Calculated properties

1. Mn$_{2}$LaGe$_{2}$N in Cmmm, (001) in-plane biaxial strain of +1%: PET-OMat-S (machine-learned potential) highest zone-centre vibration of the computed cell 423.6 cm⁻¹, energy relative to the unstrained cell 1.546 meV/atom, mean in-plane stress, positive in tension 1.672 GPa
2. CuW$_{5}$ in Cmmm: PET-OMat-S (machine-learned potential) highest zone-centre vibration of the computed cell 193.9 cm⁻¹
3. AgKB$_{2}$O$_{4}$ in Cm: r2SCAN highest zone-centre vibration of the computed cell 1276 cm⁻¹
4. CdHOF in Pmn2$_{1}$: r2SCAN+D3(BJ) highest zone-centre vibration of the computed cell 3541 cm⁻¹
5. SnAl$_{2}$I$_{6}$ in R3: HSE06+D3 highest zone-centre vibration of the computed cell 458.1 cm⁻¹
6. AlGaInSb$_{3}$ in Cc: PBEsol highest zone-centre vibration of the computed cell 308.7 cm⁻¹
7. Ta4AsP3 in Cm: PET-OMat-S (machine-learned potential) highest zone-centre vibration of the computed cell 398.8 cm⁻¹
8. NaCl-type BaTe: PBEsol highest zone-centre vibration of the computed cell 103.1 cm⁻¹
9. BiSrO$_{3}$ in R3: r2SCAN highest zone-centre vibration of the computed cell 585.3 cm⁻¹
10. VNbF$_{6}$ in I4/mmm, [110] axis strained uniaxially by -0.5%: r2SCAN highest zone-centre vibration of the computed cell 610.0 cm⁻¹, largest spin moment on one atom 2.237 μB, energy relative to the unstrained cell 0.316 meV/atom, uniaxial stress, positive in tension -1.263 GPa
11. PtSe$_{2}$ in C2/m: r2SCAN+D3(BJ) highest zone-centre vibration of the computed cell 235.6 cm⁻¹
12. Ag$_{4}$AuSb in P2/m: MACE-MPA-0 (machine-learned potential) highest zone-centre vibration of the computed cell 130.3 cm⁻¹
13. MoSe$_{3}$ in Im-3: PBEsol highest zone-centre vibration of the computed cell 261.1 cm⁻¹
14. AuKCs$_{3}$Cl$_{3}$ in P4/mmm: HSE06 highest zone-centre vibration of the computed cell 108.0 cm⁻¹, energy of mixing from K4AuCl3 and Cs4AuCl3 in the Pm-3m structure 18.54 meV/atom
15. Ag2CdGeTe4 in I-42m: r2SCAN highest zone-centre vibration of the computed cell 219.6 cm⁻¹
16. KRbPo in I-4m2: PBEsol highest zone-centre vibration of the computed cell 109.0 cm⁻¹, energy of mixing from K2Po and Rb2Po in the Fm-3m structure 5.789 meV/atom
17. Al$_{4}$PtNi in P4/mmm: r2SCAN (remark: doubtful) highest zone-centre vibration of the computed cell 360.7 cm⁻¹
18. In$_{2}$SrBa$_{2}$P$_{4}$ in C2/m: PBE0 highest zone-centre vibration of the computed cell 318.9 cm⁻¹
19. Ba2H2AtCl in P4mm: PBEsol highest zone-centre vibration of the computed cell 980.5 cm⁻¹
20. KRb2TeF in P4/mmm: r2SCAN highest zone-centre vibration of the computed cell 228.4 cm⁻¹, energy of mixing from Rb3TeF and K3TeF in the Pm-3m structure 9.057 meV/atom
21. MoVNb$_{2}$ in C2: PET-OMAD-S (machine-learned potential) highest zone-centre vibration of the computed cell 245.3 cm⁻¹, energy of mixing from V3Mo and Nb3Mo in the Immm structure 29.08 meV/atom
22. ZrCs$_{2}$Br$_{6}$ in P-3m1: r2SCAN highest zone-centre vibration of the computed cell 219.5 cm⁻¹
23. GaBN$_{2}$ in P-4m2: B3LYP highest zone-centre vibration of the computed cell 944.3 cm⁻¹
24. HgCdMgSeTe$_{2}$ in P1: PET-OMat-S (machine-learned potential) highest zone-centre vibration of the computed cell 252.5 cm⁻¹, energy of mixing from Cd2HgSeTe2 and Mg2HgSeTe2 in the Cm structure -6.345 meV/atom
25. BeMgSe$_{2}$ in Pmc2$_{1}$: r2SCAN highest zone-centre vibration of the computed cell 513.3 cm⁻¹, energy of mixing from MgSe and BeSe in the P63mc structure 55.31 meV/atom
26. In$_{3}$Cd$_{3}$P$_{3}$SeS$_{2}$ in Cm: HSE06 highest zone-centre vibration of the computed cell 349.6 cm⁻¹, energy of mixing from CdInPS and CdInPSe in the R3m structure 0.080 meV/atom
27. Lu$_{2}$PbO$_{4}$ in Cmcm: HSE06 highest zone-centre vibration of the computed cell 551.1 cm⁻¹
28. chalcopyrite MgSnAs2 in I-42d: HSE06 highest zone-centre vibration of the computed cell 288.0 cm⁻¹
29. LiNa$_{3}$B$_{2}$F$_{10}$ in C2/m: r2SCAN highest zone-centre vibration of the computed cell 1089 cm⁻¹
30. Cs$_{2}$BrIF$_{2}$ in I4mm: PBEsol highest zone-centre vibration of the computed cell 272.5 cm⁻¹
31. CdAgAu$_{2}$ in P4/mmm: PET-MAD-S 1.6 (machine-learned potential) highest zone-centre vibration of the computed cell 146.4 cm⁻¹
32. InZnCsBr$_{6}$ in P312: HSE06 highest zone-centre vibration of the computed cell 194.8 cm⁻¹